Simulation summary

compound  symmetry  method  remark  result
rhombohedral Ti₃TaC₂  R3̄m, No. 166  N12  -  density of states within about 0.4 eV of the Fermi level 0.659 states/eV per atom
monoclinic ZrPd₄Pt₄  Cm, No. 8  LDA  -  density of states within about 0.4 eV of the Fermi level 0.894 states/eV per atom
Nb2Mo2SSe7  P3m1  rVV10  -  density of states within about 0.4 eV of the Fermi level 0.425 states/eV per atom; shear modulus (Hill average) 25.35 GPa; Young's modulus (Hill average) 64.84 GPa; elastic constant C11 148.7 GPa; elastic constant C12 46.83 GPa; elastic constant C13 12.44 GPa
Mn2FeCoNi8  Fmmm  r2SCAN  not the ground state  density of states within about 0.4 eV of the Fermi level 0.815 states/eV per atom; spin polarisation near the Fermi level -57.18 %; highest zone-centre vibration of the computed cell 353.1 cm⁻¹; largest spin moment on one atom 3.611 μB; energy of mixing from MnCoNi4 and MnFeNi4 in the Pmmm structure -4.034 meV/atom